DFT results

[HSE06//r2SCAN+rVV10] initially clean InP(110) after adsorption of 1.4 I atoms per nm², reaction 1/2 I2(g) → I(surface), 1.47 nm² surface cell (remark: r2SCAN+rVV10 missed its lab check on metals): mean energy change of the reaction on going from zero to this coverage = -0.93 eV
[PBEsol on HSE06 geometries] wurtzite GaN (P63mc), Mn_Ga–Al_Ga, charge 0, spin 2, about Cs symmetry, nucleus: Mn with 4 N at 1.95 to 2.02 Å, part of the defect and with the most spin (remark: transition-metal guests' couplings missed their lab check; the orbital term is left out, and may be large): isotropic ⁵⁵Mn HFC a_iso = -84.5 MHz, ⁵⁵Mn anisotropic hyperfine coupling b (A∥ = a + 2b) = 18.0 MHz
[r2SCAN meta-GGA] Na-for-W substitution in amorphous W39Si23N38, unweighted average over sites (remark: not checked against measurements; a learned potential made the glass; only 2 sites gave a value; sites were chosen for an easy hop of the host's atom): E_m into a neighbouring V_W = 0.67 eV
[r2SCAN+rVV10] hydroxylated α-Al2O3(0001), with 15.3 bridging OH per nm², band of the Al-O stretch of OH bonded to two Al (mixed with the bend of OH bonded to two Al; 2 modes per cell) at the reacting site after the step Ru(dmbd)(CO)3 → Ru(dmbd)(CO)2* + CO (dmbd = 2,3-dimethylbutadiene), 1.4 nm² cell (remark: such values missed their lab check in r2SCAN+rVV10; the product may have lower forms; less sure, as it couples to atoms that were held): intensity-weighted band center in the harmonic approximation = 655 cm⁻¹
[rev-vdW-DF2] reaction 5 Ni(CH2CHCH2)Cp(g) + 8 AlI3(g) + 5/2 H2(g) → Ni5Al3(s) + 5 AlCp(g) + 5 C2H2(g) + 12 I2(g) + 5 CH4(g) (remark: this method missed its lab check, putting depositions too far uphill): electronic energy of reaction = 24.47 eV, ΔG at 200 °C with each gas at 1 bar = 16.92 eV, ΔG at 300 °C with each gas at 1 bar = 15.42 eV, ΔG at 400 °C with each gas at 1 bar = 13.95 eV
[HSE06 (partly with r2SCAN force constants) + T-matrix] 4H-SiC (P63mc), As_C defect, polytype: 4H, site: C (hexagonal), charge: +1 e (remark: not checked against measurements; the defect's scattering is probably a little low; a charged defect's resonance can depend on the cell's size): ν_res, lowest resonant scattering frequency of phonons, sharp or broad, from phase shifts = 5.5 THz
[r2SCAN + transition-state theory with a kT/h prefactor] near-interface Si dangling bond with three Si back-bonds at HfO2/Si(001), 0.7 Å into the Si from interface 2, the lower (001) face of Si against HfO2, total charge 0, reaction: Si-H → bare Si + H on a nearby anion (remark: one path at one site in one model; the same calculation in HSE06 missed its lab check): order of magnitude, log10(k/s⁻¹), of the forward rate with zero-point vibrational energy correction at 125 °C = -1.3, order of magnitude, log10(k/s⁻¹), of the forward rate with zero-point vibrational energy correction at 400 °C = 4.7, decadic logarithm of the ZPVE-corrected rate constant of the reverse reaction in s⁻¹ at 125 °C = 4.6, decadic logarithm of the ZPVE-corrected rate constant of the reverse reaction in s⁻¹ at 400 °C = 8.2
[rev-vdW-DF2] bilayer of α-In2Se3-type Al2Se3 (fourfold side down) in AbBcA AbBcA stacking, bottom-up stacking notation, uppercase anions (remark: not checked against measurements; rough, as the gap is nearly or fully closed; sensitive to the choice of valence shells): energy of this stacking minus that of AbBcA BcCaB stacking = 74.81 meV per unit cell, interlayer distance between facing atomic planes = 3.878 angstrom